Simulation summary

Crystal  Space group  System  Method  Remark  Co defect site moment along the supercell's total magnetic moment [μB]
RhSi  Pnma  cobalt substituting for rhodium  RPBE  it's magnetic in only some functionals  0.00
Ni2Si  Pnma  cobalt substituting for silicon  DFT (PBEsol)  -  1.62
MoSi2  I4/mmm  cobalt substituting for silicon  DFT (PBEsol)  -  1.44